Computed values

r2SCAN predicts that tetragonal LaMg<sub>4</sub>Rh<sub>2</sub> (space group P4<sub>2</sub>/mnm) has an enthalpy of formation of -0.45 eV/atom.
r2SCAN predicts that the (11-23) surface of Dy2Cr2Fe12Al3 (space group R-3m) has a surface energy γ of 1.83 J m⁻².
r2SCAN predicts that orthorhombic HoMoN<sub>2</sub> (space group Pnma) has an enthalpy of formation of -1.37 eV/atom.
r2SCAN+U predicts that K2Cu3Ge4SiO14 (space group P-1) has an enthalpy of formation of -1.81 eV/atom.
r2SCAN predicts that the (11-20) trigonal Au<sub>2</sub>Cd<sub>3</sub> surface (space group P-3m1) has a surface energy γ of 0.75 J m⁻².
evGW0 gives cubic cesium bismuthide (space group Fm-3m) a calculated E<sub>gap</sub> of 1.43 eV. Experimentally, Cs3Bi (Fm-3m) has a band gap of 0.55 eV (β).
r2SCAN0 gives monoclinic Sr<sub>2</sub>O(SO<sub>4</sub>) (space group C2/m) a volume of 15.2 Å3/atom.
r2SCAN, for the best-conducting or the mean polarisation gives tetragonal Sc<sub>7</sub>Sn<sub>3</sub>N<sub>2</sub> (space group I4/mmm) (remark: above a zero of ε1 at 0.54 eV that is too damped to count) an energy of the lowest-lying plasmon mode for the most conducting or the mean polarization of 14.76 eV.
r2SCAN gives the (10-11) rhombohedral Ca<sub>3</sub>Rh<sub>7</sub>B<sub>2</sub> surface (space group R-3m) a surface energy γ of 1.64 J m⁻².
AMSET without the carriers' screening of phonons (r2SCAN's bands fitted to HSE06's, with spin-orbit coupling) gives triclinic GaS<sub>2</sub> (space group P-1) an n-type Seebeck coefficient S (10¹⁹ cm⁻³, 900 K, AMSET) of -496 uV/K, an inverse electron lifetime due to polar phonons in the impurity-free crystal at 900 K of 323.1 per ps, a POP share of the total electron scattering rate at 900 K (pure crystal) of 66 % and a σ (AMSET, n<sub>e</sub> = 10¹⁹ cm⁻³, T = 900 K) of 9 S/cm.
r2SCAN with independent particles and HSE06's gap predicts that monoclinic KSbB<sub>2</sub>O<sub>6</sub> (space group Cc) (gap: HSE06, wavelength: 589, thickness: 500) has a difference in optical absorption threshold between polarizations of 0.40 eV, an optical absorption coefficient α at 589 nm of 0.00 per μm, a theoretical maximum solar cell efficiency for a film 500 nm thick of 0.0 %, a high-frequency dielectric constant ε<sub>∞</sub> in the independent-particle approximation of 2.77 and a V<sub>d</sub> of 55.8.
r2SCAN+rVV10 predicts that the (10-1) monoclinic AgCuZrTe<sub>3</sub> surface (space group C2/m) has a surface energy γ of 0.40 J m⁻².
r2SCAN gives trigonal Zr<sub>6</sub>CN<sub>2</sub> (space group P-31m) a ratio of the second-largest to the largest principal plasma energy of 0.99, a flat-surface absorptance averaged over the solar spectrum of 51 %, a light transmittance τ<sub>v</sub> of a layer of thickness 10 nm under daylight illumination of 32 %, a −ε′/ε″ (633 nm) of 0.00, a 633 nm reflectivity of 48 % and a reflectance contrast between polarisations at 633 nm of 0 points.
HSE06 predicts that cubic Li<sub>2</sub>MgSi (space group P-43m) has a net magnetic moment μ of 0.00 μB per atom.
r2SCAN gives orthorhombic Au<sub>2</sub>GeO<sub>3</sub> (space group Cmc2<sub>1</sub>) a cutoff MFP giving half of the total lattice thermal conductivity at 300 K by the BTE with the r2SCAN meta-GGA of 19.1 nm and a fractional four-phonon contribution to the inverse lifetime of heat-carrying phonons at 300 K from Boltzmann transport theory at the r2SCAN level of 13.5 %.
r2SCAN predicts that orthorhombic V<sub>5</sub>GaC<sub>2</sub> (space group Immm) has a net magnetic moment μ of 0.00 μB per atom.